Task: estimate the BEEF-vdW result for Na substituting for Rb in alpha-RbN3 [I4/mcm] (1 in 8).
Answer: substitution energy 0.76 eV

Task: estimate the HSE06+D3(BJ) result for a vanadium substitutional on Nb in NbReS4 [P-1, No. 2] (1/6 substitution) (remark: doubtful: the cells may differ in a second way, such as a distortion that only some of them made, so their differences needn't come from the stated change).
Answer: substitution energy 0.42 eV